According to DFT (LDA), Sn substituting for Al (site 1 of 2) in AlF3 (space group Cmcm) (1 in 6) has a total spin magnetic moment of the cell of 1 μB and a maximum site-projected spin moment of 0.821 μB.

At the DFT (PBEsol) level, a neutral O vacancy (next to 2 Hf and 1 V) in Hf2TiVO8 (space group P1) (36-atom cell) (remark: doubtful: it relaxed to a cell whose proportions differ from the given one's by over 8%) shows a total spin magnetic moment of the cell of 3 μB and a maximum site-projected spin moment of 0.986 μB.

According to DFT (PBEsol), a neutral native potassium interstitial (K_i) in K5Cl4I (space group #12) (30-atom cell) (remark: doubtful: the moment doesn't fit the electron count, so bands are partly filled on this k-mesh) has a total spin magnetic moment of the cell of 0.556 μB and a maximum site-projected spin moment of 0.011 μB.

At the DFT (r2SCAN) level, a neutral H interstitial in graphite (C) (space group P63/mmc) (36-atom cell) (remark: doubtful: the moment doesn't fit the electron count, so bands are partly filled on this k-mesh) shows a total spin magnetic moment of the cell of 0.558 μB and a maximum site-projected spin moment of 0.091 μB.

According to r2SCAN+rVV10, Ag substituting for Co in H2CoO2 (space group C2/m) (1 in 6) (remark: doubtful: the moment doesn't fit the electron count, so bands are partly filled on this k-mesh) has a total spin magnetic moment of the cell of 3.25 μB and a maximum site-projected spin moment of 2.707 μB.

According to DFT (PBEsol), Co substituting for Cu in BaYCu2O5 (space group P4/mmm) (1 in 8) (remark: doubtful) has a total spin magnetic moment of the cell of 0.062 μB.

According to DFT (PBEsol), a neutral tin monovacancy (V_Sn) in SnSi5C6 (space group #156) (48-atom cell) (remark: doubtful: the moment doesn't fit the electron count, so bands are partly filled on this k-mesh) has a total spin magnetic moment of the cell of 1.028 μB and a maximum site-projected spin moment of 0.335 μB.

According to DFT (LDA), a substitutional phosphorus impurity at the sulfur site (P_S) (site 5 of 6) in Mo4S6SeTe (space group #156) (1 in 18) (remark: doubtful) has a total spin magnetic moment of the cell of 0.013 μB and a maximum site-projected spin moment of 0.004 μB.

According to DFT (r2SCAN), a neutral gallium monovacancy (V_Ga) in Ga2Al2GeO8 (space group #12) (26-atom cell) has a total spin magnetic moment of the cell of 3 μB and a maximum site-projected spin moment of 0.716 μB.

At the DFT (PBEsol) level, a substitutional copper impurity at the zinc site (Cu_Zn) in MgZnSe2 (space group #166) (1 in 7) shows a total spin magnetic moment of the cell of 0.974 μB and a maximum site-projected spin moment of 0.273 μB.

At the RPBE level, a substitutional tantalum impurity at the zirconium site (Ta_Zr) (4-fold site) in Zr3GeO8 (space group #121) (1 in 6) shows a total spin magnetic moment of the cell of 1 μB and a maximum site-projected spin moment of 0.274 μB.

According to DFT (r2SCAN), a substitutional carbon impurity at the nitrogen site (C_N) (next to 1 Ge and 2 Sn) in Sn3Ge3N8 (space group #174) (1 in 16) has a total spin magnetic moment of the cell of 1 μB and a maximum site-projected spin moment of 0.413 μB.

At the DFT (PBEsol) level, a substitutional aluminum impurity at the arsenic site (Al_As) in Na2MnCoAs2 (space group #115) (1 in 8) (remark: doubtful) shows a total spin magnetic moment of the cell of 5.869 μB and a maximum site-projected spin moment of 2.319 μB.

According to DFT (r2SCAN), a substitutional aluminum impurity at the silicon site (Al_Si) (next to 6 Co and 3 Pd) in CoPdSi (space group #189) (1 in 9) (remark: doubtful) has a total spin magnetic moment of the cell of 10.69 μB.

At the PBEsol+D3 level, a neutral tin monovacancy (V_Sn) in SnSi2O6 (space group #15) (36-atom cell) shows a total spin magnetic moment of the cell of 4 μB and a maximum site-projected spin moment of 0.977 μB.

According to PW91, a substitutional indium impurity at the zinc site (In_Zn) in MgZnSiO4 (space group #24) (1 in 4) (remark: doubtful: the k-mesh, or the interpolation on it, may be too coarse) has a total spin magnetic moment of the cell of 0.420 μB and a maximum site-projected spin moment of 0.161 μB.

At the DFT (PBEsol) level, a neutral oxygen monovacancy (V_O) (site 2 of 2) in manganese chromite (space group #216) (28-atom cell) shows a total spin magnetic moment of the cell of 24 μB and a maximum site-projected spin moment of 3.788 μB.

According to DFT (PBE), a neutral K vacancy in CsK3Cl4 (space group Pm-3m) (32-atom cell) has a total spin magnetic moment of the cell of 1 μB and a maximum site-projected spin moment of 0.095 μB.

According to PBE+U, Pt substituting for Cu in Cu2InGaO4 (space group P-3m1) (1 in 8) has a total spin magnetic moment of the cell of 0.995 μB and a maximum site-projected spin moment of 0.357 μB.

According to DFT (LDA), a substitutional tin impurity at the cobalt site (Sn_Co) in KCoO2 (space group #67) (1 in 8) (remark: doubtful: the moment doesn't fit the electron count, so bands are partly filled on this k-mesh) has a total spin magnetic moment of the cell of 3.529 μB and a maximum site-projected spin moment of 2.251 μB.

At the DFT (r2SCAN) level, a neutral oxygen monovacancy (V_O) (site 1 of 9) in Ba2SrTi3O9 (space group #6) (30-atom cell) (remark: doubtful: the moment doesn't fit the electron count, so bands are partly filled on this k-mesh) shows a total spin magnetic moment of the cell of 1.628 μB and a maximum site-projected spin moment of 0.200 μB.

At the DFT (r2SCAN) level, a substitutional tellurium impurity at the chlorine site (Te_Cl) in Sr2CrO4Cl (space group #57) (1 in 4) shows a total spin magnetic moment of the cell of 3 μB and a maximum site-projected spin moment of 0.676 μB.

According to DFT (PBE), a neutral silicon monovacancy (V_Si) in ZrGe3Si2N8 (space group #166) (28-atom cell) (remark: doubtful: the moment doesn't fit the electron count, so bands are partly filled on this k-mesh) has a total spin magnetic moment of the cell of 0.815 μB and a maximum site-projected spin moment of 0.222 μB.

According to DFT (r2SCAN), Ga substituting for W in 2H-WS2 (space group P63/mmc) (under +4.5% of biaxial strain in the (0001) plane, 1 in 8) (remark: doubtful) has a total spin magnetic moment of the cell of 0.188 μB and a maximum site-projected spin moment of 0.046 μB.